Simulation summary

[r2SCAN] Zr6C2ON3 (C2/m, monoclinic) (remark: metallic, and in good metals electrons carry most of the heat): ratio of bulk to shear moduli (K/G) = 1.52, P-wave velocity V_P = 7.95 km/s, S-wave velocity V_S = 4.71 km/s, average sound speed v_avg = 5.21 km/s, Θ_D = 670 K, κ_min = 1.8 W/m-K
[r²SCAN+rVV10] Rb3Mg2PuCl9 (P-3m1, trigonal): calculated E_g = 0.31 eV
[r2SCAN] RbLiTiO3 (Cmcm, orthorhombic): V_zz at the Rb nucleus = 8.75 ×10²¹ V/m², η_Q(Rb) = 0.07, magnitude of C_Q(Rb) = 28.2 MHz, position of the highest-frequency peak in the rubidium NQR spectrum = 14.1 MHz, V_zz at the Li nucleus = 0.053 ×10²¹ V/m², η_Q(Li) = 0.85
[r2SCAN] LiIrAl2 (Fm-3m): DOS at the Fermi level = 0.37 per eV per atom